A Ga atom (bonded to 4 O; 3.40 Å from the defect) at interstitial H (charge -1; as a hydroxyl; nearest metals Zn at 2.3 Å, Zn at 2.5 Å, Zn at 2.6 Å, In at 2.7 Å and Ga at 3.3 Å) in InGaZnO4 in the amorphous phase was studied in HSE06 on r2SCAN geometries (remark: such values missed their lab check; a learned potential made the glass; it may ionize in a larger cell; metals trap two of the electrons, and in HSE06 such forms are almost never as stable as charge +1), where its ⁷¹Ga quadrupole coupling constant (C_Q) equals 16.5 MHz.